First-principles data

crystal  space group  case  theory  result
cubic SnIrNb  F-43m, no. 216  ε_biax = -0.8% in the (001) plane  optB86b-vdW  energy difference ΔE with respect to the unstrained lattice 2.201 meV atom⁻¹; mean biaxial stress (tension positive) -2.164 GPa
Nb3Au2  I4/mmm  +2.4% biaxial strain in the (001) plane, other dimensions held  MACE-MPA-0 (machine-learned potential)  energy difference ΔE with respect to the unstrained lattice 24.08 meV atom⁻¹; mean biaxial stress (tension positive) 8.120 GPa
Ag2AlBS4  I-4  -0.75% biaxial strain in the (001) plane  MACE-MPA-0 (machine-learned potential)  energy difference ΔE with respect to the unstrained lattice 0.540 meV atom⁻¹; mean biaxial stress (tension positive) -0.611 GPa
trigonal Zn2MgS2Se  P3m1, no. 156  (0001)-plane biaxial strain: +1%, cell clamped out of plane  GGA-PBEsol  energy difference ΔE with respect to the unstrained lattice 1.866 meV atom⁻¹; mean biaxial stress (tension positive) 1.491 GPa
GaBP2  P3m1  +2% uniaxial strain along [1-100]  r2SCAN meta-GGA  energy difference ΔE with respect to the unstrained lattice 3.916 meV atom⁻¹; uniaxial stress (+ tensile, − compressive) 3.990 GPa
B11 AgTi  -  +0.8% axial strain in the [110] direction  EAM (force field)  energy difference ΔE with respect to the unstrained lattice 0.193 meV atom⁻¹; uniaxial stress (+ tensile, − compressive) 0.313 GPa
triclinic ZnAgCuSiSTe3  P1, no. 1  ε_biax = +0.8% in the (001) plane  GGA-PBEsol  energy difference ΔE with respect to the unstrained lattice 0.590 meV atom⁻¹; mean biaxial stress (tension positive) 0.469 GPa
Cu2HgSiSe4  I-42m  -1.5% biaxial strain in the (001) plane  GGA-PBEsol  energy difference ΔE with respect to the unstrained lattice 2.229 meV atom⁻¹; mean biaxial stress (tension positive) -1.085 GPa
rhombohedral ordered CdSe0.6Te0.4  R3m, no. 160  +1.5% axial strain along [0001] at fixed cross-section  MACE-MPA-0 (machine-learned potential)  energy difference ΔE with respect to the unstrained lattice 1.448 meV atom⁻¹; uniaxial stress (+ tensile, − compressive) 0.935 GPa
Hf2Ge  I4/mcm  +4.5% uniaxial strain along [100], other dimensions held  r2SCAN+SOC  energy difference ΔE with respect to the unstrained lattice 29.72 meV atom⁻¹; uniaxial stress (+ tensile, − compressive) 10.57 GPa
CdI2-type SiS2  P-3m1, no. 164  +1% axial strain in the [11-20] direction  PBEsol+D3(BJ)  energy difference ΔE with respect to the unstrained lattice 1.090 meV atom⁻¹; uniaxial stress (+ tensile, − compressive) 2.030 GPa
hexagonal CaMg2BN3  P6_3/mmc, no. 194  ε_biax = -1% in the (0001) plane  MACE-MPA-0 (machine-learned potential)  energy difference ΔE with respect to the unstrained lattice 1.832 meV atom⁻¹; mean biaxial stress (tension positive) -2.071 GPa
monoclinic WCaBa2O6  C2/m, no. 12  -2% axial strain in the [001] direction  PET-OMat-S (machine-learned potential)  energy difference ΔE with respect to the unstrained lattice 2.981 meV atom⁻¹; uniaxial stress (+ tensile, − compressive) -3.075 GPa
InAlPAs  P3m1  -1.5% uniaxial strain along [1-100]  PET-OMat-S (machine-learned potential)  energy difference ΔE with respect to the unstrained lattice 1.623 meV atom⁻¹; uniaxial stress (+ tensile, − compressive) -1.373 GPa
orthorhombic ordered BaSe0.25Te0.75  Pmmm, no. 47  ε_biax = -0.8% in the (001) plane  SevenNet-l3i5 (machine-learned potential)  energy difference ΔE with respect to the unstrained lattice 0.669 meV atom⁻¹; mean biaxial stress (tension positive) -0.323 GPa
α-GeTe  R3m, no. 160  ε_biax = -1.6% in the (10-10) plane  DFT-LDA  energy difference ΔE with respect to the unstrained lattice 3.969 meV atom⁻¹; mean biaxial stress (tension positive) -1.528 GPa
tetragonal ordered Cs0.25K0.25Rb0.5MgP  I4mm, no. 107  ε_biax = -1% in the (100) plane  GGA-PBEsol  energy difference ΔE with respect to the unstrained lattice 1.082 meV atom⁻¹; mean biaxial stress (tension positive) -0.676 GPa
monoclinic Mo2WSTe3Se2  Cm, no. 8  (001)-plane biaxial strain: +3%, cell clamped out of plane  r2SCAN+rVV10  energy difference ΔE with respect to the unstrained lattice 24.02 meV atom⁻¹; mean biaxial stress (tension positive) 5.206 GPa
rhombohedral PbB2SnO6  R-3, no. 148  +3% axial strain in the [0001] direction  PET-OMAD-S (machine-learned potential)  energy difference ΔE with respect to the unstrained lattice 2.329 meV atom⁻¹; uniaxial stress (+ tensile, − compressive) 1.961 GPa
BaGeO3  R-3  +0.5% biaxial strain in the (11-20) plane  GGA-PBEsol  energy difference ΔE with respect to the unstrained lattice 0.332 meV atom⁻¹; mean biaxial stress (tension positive) 0.752 GPa
orthorhombic SnCaO3  Cmcm, no. 63  +2% axial strain in the [100] direction  r2SCAN+D3(BJ)-ATM  energy difference ΔE with respect to the unstrained lattice 5.100 meV atom⁻¹; uniaxial stress (+ tensile, − compressive) 6.686 GPa
monoclinic ordered Sc0.5In0.5N  C2/m, no. 12  +1.2% axial strain in the [001] direction  GGA-PBEsol  energy difference ΔE with respect to the unstrained lattice 1.347 meV atom⁻¹; uniaxial stress (+ tensile, − compressive) 3.198 GPa
trigonal InSiTe3  P-31m, no. 162  ε_biax = +1.6% in the (0001) plane  r2SCAN+D3(BJ)  energy difference ΔE with respect to the unstrained lattice 4.989 meV atom⁻¹; mean biaxial stress (tension positive) 1.544 GPa
orthorhombic CaGeO3 perovskite  -  (100)-plane biaxial strain: -2.25%, cell clamped out of plane  rigid-ion Morse (force field)  energy difference ΔE with respect to the unstrained lattice 18.52 meV atom⁻¹; mean biaxial stress (tension positive) -13.30 GPa
tetragonal SnPb2CaTe4  P4/mmm, no. 123  ε_biax = -1.2% in the (001) plane  r2SCAN meta-GGA  energy difference ΔE with respect to the unstrained lattice 3.783 meV atom⁻¹; mean biaxial stress (tension positive) -1.542 GPa
orthorhombic AlGa2N3  Imm2, no. 44  ε_biax = +1% in the (001) plane  PET-OMAD-S (machine-learned potential)  energy difference ΔE with respect to the unstrained lattice 1.747 meV atom⁻¹; mean biaxial stress (tension positive) 2.488 GPa
monoclinic AuAsO2  P2_1/m, no. 11  (001)-plane biaxial strain: +1.6%, cell clamped out of plane  r2SCAN meta-GGA  energy difference ΔE with respect to the unstrained lattice 2.083 meV atom⁻¹; mean biaxial stress (tension positive) 1.274 GPa
tetragonal ordered Mg0.5Zn0.5Te  P-4m2, no. 115  ε_biax = -0.75% in the (001) plane  GGA-PBEsol  energy difference ΔE with respect to the unstrained lattice 0.535 meV atom⁻¹; mean biaxial stress (tension positive) -0.378 GPa
monoclinic ordered Mg0.6Zn0.4O  C2/m, no. 12  ε_biax = +1.5% in the (010) plane  GGA-PBEsol  energy difference ΔE with respect to the unstrained lattice 4.579 meV atom⁻¹; mean biaxial stress (tension positive) 5.055 GPa
cubic ordered Sc3Si0.5Ge0.5C  Fm-3m, no. 225  ε_biax = +0.8% in the (001) plane  SevenNet-0 (machine-learned potential)  energy difference ΔE with respect to the unstrained lattice 1.254 meV atom⁻¹; mean biaxial stress (tension positive) 1.417 GPa
tetragonal Al6Cu2RhPt3  I4mm, no. 107  ε_biax = -1% in the (001) plane  PET-OMat-S (machine-learned potential)  energy difference ΔE with respect to the unstrained lattice 1.137 meV atom⁻¹; mean biaxial stress (tension positive) -1.244 GPa
hexagonal ordered W0.5Mo0.5S2  P-6m2, no. 187  -3% axial strain along [11-20] at fixed cross-section  BEEF-vdW  energy difference ΔE with respect to the unstrained lattice 12.72 meV atom⁻¹; uniaxial stress (+ tensile, − compressive) -7.031 GPa